gamma-TiH (P42/mmc) was studied in DFT (r2SCAN), where its minimum titanium–hydrogen bond distance d_min equals 1.86 Å.
Within r2SCAN+rVV10, Ba₃SbBO₃ (P6₃/mmc, hexagonal) is found to have a minimum boron–oxygen bond distance d_min of 1.39 Å, a minimum barium–oxygen bond distance d_min of 2.74 Å and a minimum barium–antimony bond distance d_min of 3.59 Å.
Sr₃MgCoO₆ (C2/c, monoclinic) was studied in r2SCAN+U, where its minimum cobalt–oxygen bond distance d_min equals 1.90 Å, its minimum magnesium–oxygen bond distance d_min equals 2.12 Å and its minimum strontium–oxygen bond distance d_min equals 2.50 Å.
Within DFT (r2SCAN), Hf7TiO16 (P-1) is found to have a minimum titanium–oxygen bond distance d_min of 1.88 Å and a minimum hafnium–oxygen bond distance d_min of 2.01 Å.
Within r2SCAN+rVV10, RbNaS (P4/nmm, tetragonal) is found to have a minimum sodium–sulfur bond distance d_min of 2.80 Å and a minimum rubidium–sulfur bond distance d_min of 3.33 Å.
β-Cu₂V₂O₇ was studied in DFT (r2SCAN), where its minimum vanadium–oxygen bond distance d_min equals 1.65 Å and its minimum copper–oxygen bond distance d_min equals 1.90 Å.
Within r2SCAN+U, Ba₃FeTa₂O₉ (C2/m, monoclinic) is found to have a minimum tantalum–oxygen bond distance d_min of 1.92 Å, a minimum iron–oxygen bond distance d_min of 2.14 Å and a minimum barium–oxygen bond distance d_min of 2.87 Å.
BaAl₂O₄ (Ama2, orthorhombic) was studied in DFT (r2SCAN), where its minimum aluminum–oxygen bond distance d_min equals 1.75 Å and its minimum barium–oxygen bond distance d_min equals 2.75 Å.
Nowotny–Juza LiCdAs was studied in DFT (r2SCAN), where its minimum cadmium–arsenic bond distance d_min equals 2.72 Å and its minimum lithium–arsenic bond distance d_min equals 2.72 Å.
Within DFT (r2SCAN), ordered Ba₀.₅Sr₀.₅O (P4/mmm, tetragonal) is found to have a minimum barium–oxygen bond distance d_min of 2.68 Å and a minimum strontium–oxygen bond distance d_min of 2.68 Å.
Within DFT (r2SCAN), double perovskite LiLa₂RuO₆ is found to have a minimum ruthenium–oxygen bond distance d_min of 1.95 Å, a minimum lithium–oxygen bond distance d_min of 2.08 Å and a minimum lanthanum–oxygen bond distance d_min of 2.41 Å.
Within r2SCAN+rVV10, RbLi₂(NH₂)₃ (Cmcm, orthorhombic) is found to have a minimum nitrogen–hydrogen bond distance d_min of 1.02 Å, a minimum lithium–nitrogen bond distance d_min of 2.03 Å and a minimum rubidium–nitrogen bond distance d_min of 3.06 Å.